Calculated properties

Within HSE, Co replacing Ga (CoGa) in hexagonal GaN (1 in 18) is found to have a computed HOMO-LUMO gap of 1.388 eV, a total magnetic moment per cell of 4 μB and a highest spin moment of any atom of 2.951 μB.
hexagonal Ta2RuFe3 [P63/mmc] was studied in GGA-PBEsol, where its volume per atom equals 13.0 A^3/atom.
The (100) surface of V2AgO6 [P-1] (13.8 Å film) was studied in HISS, where its highest spin moment of any atom equals 0.606 μB.
The (10-10) surface of Mg2Ni3As [P63/mmc] (4.3 Å film) was studied in HSE, where its computed E_g equals 0.00 eV.